First-principles data

crystal  symmetry  case  functional  remark  electron effective mass [mₑ]  experiment
Sn₄S₅Se₃  R3m  -1.6% biaxial strain in the (0001) plane  DFT-PBE  -  0.29  -
Sr₂GaNbO₆  P4/mmm  -  DFT-PBE  -  0.40  -
bronze-phase TiO₂  -  +2.4% biaxial strain in the (001) plane  GFN1-xTB (tight binding)  doubtful  2.76  unstrained TiO2 (anatase, I41/amd): electron mass 1 m_e (approximate)
SnGeSe₂  Pmc2₁  -1% uniaxial strain along [100]  DFT-PBE  -  0.26  -
ScAlO3  R3  R3 order with 62% unlike pairs  DFT-PBE  -  3.44  -
Cs₂Pb₂Cl₃I₃  Pmm2  at 1.5 GPa  DFT-PBEsol  -  0.23  -
Ga₃AsP₂O₁₂  C2  -  DFT-r2SCAN  -  0.58  -
Ta₂O₅  Cmmm  +2% biaxial strain in the (100) plane  GLLB-SC  doubtful  0.59  -